r2SCAN gives a Zn atom (bonded to 3 O; to 4 O without the defect; 2.60 Å from the defect) at an O vacancy (charge 0; the missing O was bonded to 1 In, 1 Ga and 1 Zn; nearest metals In at 1.4 Å, Ga at 1.4 Å, Zn at 2.6 Å, Zn at 3.4 Å and Zn at 3.5 Å) in amorphous InGaZnO4 of low density (5.24 g/cm³) (remark: not checked against measurements; a learned potential made the glass; with the core hole its sign may differ) a Zn 1s binding energy shift in the initial-state approximation, relative to the Zn mean in the pristine film of 0.82 eV and an initial-state zinc 1s core-electron binding energy minus that of the same atom without the defect of 1.10 eV.